Computed values

[WC] La5YIn6 (Immm, #71), (001) facet, d_slab = 8.2 Å (remark: doubtful: it includes the strain energy of another functional's geometry): surface energy per unit area = 0.98 J/m²
[B3LYP] Ga6Al2N5P3 (Pm, #6): calculated largest energy gap near the Fermi level = 1.350 eV, calculated gap between the highest occupied and lowest unoccupied levels = 1.350 eV
[DFT-LDA] SnAu (Pm-3m, #221), (110) facet, d_slab = 7.4 Å: workfunction = 4.68 eV
[DFT (PBEsol)] Cu2ZnAl2 (Pmmn), (100) surface, 8.1 Å film: DOS near E_F (about ±0.2 eV) = 0.358 states/eV per atom
[r2SCAN meta-GGA] PtCu5Zn6 (Immm, #71), neutral point defect V_Cu (site 3 of 3), supercell size: 36 atoms (remark: doubtful: it relaxed to a cell whose proportions differ from the given one's by over 8%): DOS near E_F (about ±0.4 eV) = 0.267 states/eV per atom
[MS-PBEl] ScZr4Ru5 (P4/mmm), (110) surface, 9.1 Å film (remark: doubtful: it includes the strain energy of another functional's geometry): surface energy per unit area = 2.34 J/m²
[HSE06 hybrid DFT] RuRhCoAl (P3m1, #156), (11-20) facet, d_slab = 8.2 Å: calculated electronic band gap = 0.00 eV
[PBEsol+DMFT] LiSr4Fe3O12 (Im-3m, #229), neutral point defect V_Sr, supercell size: 40 atoms: largest lasting magnetic moment of any d shell in the paramagnetic regime = 2.691 Bohr magnetons, maximum instantaneous local moment of a d shell = 3.014 Bohr magnetons
[r2SCAN meta-GGA] Ru3PtGa4 (R-3m, #166), neutral point defect V_Ru (14-fold site), supercell size: 32 atoms: DOS near E_F (about ±0.4 eV) = 0.362 states/eV per atom
[r2SCAN meta-GGA] Ba2MgAgAl4 (C2/m): crystallographic density D_x = 3.748 g/cc, mean NN distance = 2.911 Å, unit-cell parameter a = 12.78 Å, b = 4.565 Å, unit-cell parameter c = 8.017 Å, interaxial angle β in the conventional cell = 102.9 deg
[DFT (PBEsol)] Sr2Ni3 (Immm, #71): lowest zone-center optical phonon frequency (negative if imaginary) = 95.56 cm⁻¹
[HISS+SOC] La2Ni2O5 (P4_2/m, #84) (remark: doubtful): hole eff. mass (directional harmonic avg.) = 6.743 m_e